DFT results

Calculations on SrCd3Al2 in P6/mmm with SevenNet-0 (machine-learned potential) (remark: without LO-TO splitting) yield a top zone-centre optical mode of 251 cm⁻¹.
Calculations on LuNdO2 in R-3m (in the unit cell of GdNdO2) with rMS-RPBEl yield a density of states within about 0.2 eV of the Fermi energy of 0.619 states/eV per atom, a mean Fermi velocity ⟨vF⟩ of 2.769 10⁵ m/s, a spin polarization P close to the Fermi level of 53.96 % and a maximum local spin moment of 3.195 μ_B.
Calculations on Cr3Mg4Al4 in Cm (in the unit cell of Cr3Al4In4) with DFT (r2SCAN) yield a density of states within about 0.4 eV of the Fermi energy of 0.431 states/eV per atom, a spin polarization P close to the Fermi level of -26.20 % and a maximum local spin moment of 3.844 μ_B.
With PET-OMAD-S (machine-learned potential), we obtain for LaZnAlGaSn in P4mm a minimum optical phonon frequency ω_min at the Γ point (imaginary modes negative) of -39.64 cm⁻¹.
Calculations on SnPb3SSe3 in I4mm with DFT (r2SCAN) yield a strong optical absorption onset E_onset at 10 μm⁻¹ of 1.393 eV, a R(589 nm) of 47.90 %, a refractive index at 589 nm of 5.006, an extinction coefficient κ (λ = 589 nm) of 1.536, a refractive index at 193 nm of 0.923 and an extinction coefficient κ (λ = 193 nm) of 1.523.
With optB88-vdW, we obtain for La2Mg5Zn3 in C2 (in the unit cell of La2Zn3Ag5) a calculated bandgap energy of 0.00 eV.
Calculations on C12H12S4 in P2_1/c (under 2 GPa) with SevenNet-0+D3(BJ) (machine-learned potential) (remark: without LO-TO splitting) yield a top zone-centre optical mode of 3001 cm⁻¹.
Calculations on YMn3Ni2 in P6/mmm with PET-OMat-S (machine-learned potential) (remark: not the ground state) yield a C11 of 78.95 GPa, a C12 of 78.56 GPa, a C13 of 66.21 GPa, a C33 of 164.9 GPa and a C44 of 63.23 GPa.
Calculations on Zn5S3Se2 in R3m with DFT-PBEsol yield an atomic volume of 20.5 Å3/atom.
With DFT (r2SCAN), we obtain for V5Ru3 in P4/mmm (+1.5% (001) biaxial strain) a cell parameter a of 3.009 angstrom, a lattice parameter c of 11.91 angstrom, a mass density of 8.594 g/cm³, a mean distance to the closest neighbouring atom of 2.587 angstrom, a distance from ruthenium to the closest atom in its first coordination shell of 2.602 angstrom and a distance from Ru to its farthest first-shell neighbor of 2.609 angstrom.
With MS2, we obtain for α-silver gallate (remark: doubtful) a direction-averaged hole mass mh (harmonic mean) of 0.633 mₑ.
Calculations on MgSc3Pt2 in P4/mmm with HSE12s yield a calculated bandgap energy of 0.00 eV.
With PBEsol+DMFT, we obtain for CsCoS2 in Immm (-0.75% (100) biaxial strain) a largest screened d-shell local moment in the paramagnetic phase of 0.656 μ_B, a largest unscreened (instantaneous) d-shell local moment of 1.662 μ_B and an effective mass enhancement of 1.631.
Calculations on Ti3STe5 in P3m1 (+3% (0001) biaxial strain) with LAK yield a density of states within about 0.2 eV of the Fermi energy of 0.480 states/eV per atom.
Calculations on K2BaSiSe4 in I-42m with DFT (LDA) (remark: doubtful: it includes the strain energy of another functional's geometry) yield an enthalpy of formation of -1.13 eV per atom.
Calculations on NbMoWPt2Si6 in P1 (P1 order with 100% unlike pairs) with DFT-PBEsol yield an atomic volume of 14.3 Å3/atom.